| Formula | Symmetry | System | Method | Remark | ω_max(Γ) [1/cm] |
|---|---|---|---|---|---|
| TiW | Cmmm, no. 65 | biaxially strained by -2% in the (001) plane | MACE-MPA-0 (machine-learned potential) | without LO-TO splitting | 239 |